[r²SCAN] Zn2Pt3O8 [C2/m]: bandgap pressure coefficient αP = 13.3 meV/GPa, computed band gap volume deformation potential = -1.77 eV, computed slope of the minimum direct gap vs. ln(V/V0) = -1.39 eV, B = 134 GPa
[r²SCAN] skutterudite CeOs4P12: bandgap pressure coefficient αP = 20.3 meV/GPa, computed band gap volume deformation potential = -3.81 eV, computed slope of the minimum direct gap vs. ln(V/V0) = -2.52 eV, B = 188 GPa [expt.: bulk modulus = 150 GPa (filled skutterudite, LaFe4P12 type, x-ray diffraction)]
[r2SCAN+rVV10] Sr2CeThP4 [P2/m, #10]: bandgap pressure coefficient αP = 11.2 meV/GPa, computed band gap volume deformation potential = -0.78 eV, B = 69.8 GPa
[r2SCAN+rVV10] AuAlSe2 [P42/m]: bandgap pressure coefficient αP = -185 meV/GPa, computed band gap volume deformation potential = 3.18 eV, computed slope of the minimum direct gap vs. ln(V/V0) = 1.77 eV, B = 17.2 GPa
[r²SCAN] KTlF4 [P3_1, #144]: bandgap pressure coefficient αP = 55.5 meV/GPa, computed band gap volume deformation potential = -3.07 eV, computed slope of the minimum direct gap vs. ln(V/V0) = -3.28 eV, B = 55.2 GPa
[r2SCAN+rVV10] TiSnTe6 [C2/m, #12]: bandgap pressure coefficient αP = -90.9 meV/GPa, computed band gap volume deformation potential = 2.01 eV, computed slope of the minimum direct gap vs. ln(V/V0) = 1.25 eV, B = 22.1 GPa
[r²SCAN] Ba2La2Ge4O13 [C2/c, #15]: bandgap pressure coefficient αP = 53.1 meV/GPa, computed band gap volume deformation potential = -3.80 eV, computed slope of the minimum direct gap vs. ln(V/V0) = -3.95 eV, B = 71.5 GPa
[r2SCAN+rVV10] C2H3O3PPb [R-3]: bandgap pressure coefficient αP = -138 meV/GPa, computed band gap volume deformation potential = 2.45 eV, computed slope of the minimum direct gap vs. ln(V/V0) = 1.77 eV, B = 17.7 GPa
[r²SCAN] YBi(BO3)2 [R-3, #148]: bandgap pressure coefficient αP = 26.3 meV/GPa, computed band gap volume deformation potential = -3.51 eV, computed slope of the minimum direct gap vs. ln(V/V0) = -3.58 eV, B = 134 GPa
[r2SCAN+U] RbVOF3 [Pbam, #55]: bandgap pressure coefficient αP = 6.1 meV/GPa, computed band gap volume deformation potential = -0.20 eV, computed slope of the minimum direct gap vs. ln(V/V0) = -0.20 eV, logarithmic derivative of the magnetic moment with respect to volume = 0.08, B = 33.0 GPa
[r²SCAN] BaPd2F6 [I4/mmm, #139]: bandgap pressure coefficient αP = -9.4 meV/GPa, computed band gap volume deformation potential = 0.71 eV, computed slope of the minimum direct gap vs. ln(V/V0) = 0.70 eV, logarithmic derivative of the magnetic moment with respect to volume = 0.41, B = 75.7 GPa
[r2SCAN+rVV10] Bi2SnSe4 [Cmcm, #63]: bandgap pressure coefficient αP = -33.2 meV/GPa, computed band gap volume deformation potential = 1.44 eV, computed slope of the minimum direct gap vs. ln(V/V0) = 1.04 eV, B = 43.2 GPa